Formula  Space group  System  Functional  Remark  Surface formation energy [J/m²]  experiment
CdZnTe2  Cm  (010) surface, 4.4 Å film  MACE-MPA-0+D3(BJ) (machine-learned potential)  -  0.33  -
thenardite (anhydrous sodium sulfate)  Fddd, #70  (001) surface plane, t_film = 12.3 Å  PET-OMat-S (machine-learned potential)  -  0.31  -
α-zirconium(101̄0) surface  -  t_film = 13.8 Å  DFT-PBEsol  -  1.81  Zr (α (hcp), P63/mmc): mean surface energy = 1.9 J/m²
nantokite (cuprous chloride)  -  (110) surface plane, t_film = 7.7 Å  PET-MAD-S 1.6 (machine-learned potential)  -  0.06  -
C₂SiSn(112̄0) surface  R3m, #160  t_film = 6.6 Å  DFT (LDA)  doubtful: it includes the strain energy of another functional's geometry  2.17  -
C₄MoZr₃(010) surface  C2/m, #12  t_film = 8.1 Å  r2SCAN+rVV10  doubtful: it includes the strain energy of another functional's geometry  3.21  -
B2 AlPd(110) surface  -  t_film = 10.8 Å  DFT-PBEsol  -  1.40  -
B1 calcium telluride(110) surface  -  t_film = 11.1 Å  LAK  doubtful: it includes the strain energy of another functional's geometry  0.67  -
scheelite-type lead(II) tungstate(001) surface  -  t_film = 11.9 Å  rev-vdW-DF2  doubtful: it includes the strain energy of another functional's geometry  0.43  -
HZO(100) surface  Pmmn, #59  t_film = 3.6 Å  SevenNet-l3i5 (machine-learned potential)  -  0.81  -
B₄RuZn(110) surface  Pmm2, #25  t_film = 4.9 Å  PET-OMat-S (machine-learned potential)  -  0.49  -
InN₂Sc(110) surface  P4/mmm, #123  t_film = 9.1 Å  DFT (LDA)  doubtful: it includes the strain energy of another functional's geometry  1.19  -
Fe₅Ni₂(100) surface  C2/m, #12  t_film = 4.1 Å  PET-OMat-S (machine-learned potential)  -  2.29  -
Ni₃Sb₄(001) surface  C2/m, #12  t_film = 15.7 Å  PET-OMat-S (machine-learned potential)  -  0.43  -
PtSiTi(001) surface  Pnma, #62  t_film = 11.1 Å  PW91  doubtful: it includes the strain energy of another functional's geometry  2.34  -
α-hafnium(0001) surface  -  t_film = 17.7 Å  WC  doubtful: it includes the strain energy of another functional's geometry  1.84  -
In2AlPAs2  P3m1  (11-20) surface, 4.2 Å film  revPBE  doubtful: it includes the strain energy of another functional's geometry  0.36  -
PtSn4-type IrSn₄(110) surface  -  t_film = 11.3 Å  PET-OMAD-S (machine-learned potential)  -  0.86  -
CuGaSSe(010) surface  Cc, #9  t_film = 15.4 Å  DFT-PBE  doubtful: it includes the strain energy of another functional's geometry  0.34  -
AsIn₃P₂(100) surface  I4̄m2, #119  t_film = 4.3 Å  PET-OMat-S (machine-learned potential)  -  0.43  -
PdSi  P213  (001) surface, 4.9 Å film  MACE-MPA-0 (machine-learned potential)  -  0.66  -
2H-gallium(III) phosphide(101̄0) surface  -  t_film = 6.6 Å  PBE+D3  doubtful: it includes the strain energy of another functional's geometry  0.86  GaP (F-43m): surface energy = 1.5 J/m² (single crystal, (110) face, indentation bend fracture)
MoW(100) surface  C2/m, #12  t_film = 4.4 Å  DFT-PBEsol  -  3.22  -
AgAs₂Co(112̄0) surface  P3̄m1, #164  t_film = 7.6 Å  DFT-PBE  -  0.76  -